Calculated properties

Q³ α-cristobalite SiO2(101) surface (4.9 SiOH nm⁻²), band of the bend of OH bonded to Si (the lower in wavenumber of 2 such; 2 modes per cell) at the reacting site before the step O-Ru(C5H5)* + HCOOH → O-Ru(O2CH)* + CpH (earlier: RuCp2 binds at O-H and loses Cp as CpH), 1.6 nm² cell
functional: rev-vdW-DF2
remark: not checked against measurements
infrared intensity (per cell, field normal to the surface): 53 km/mol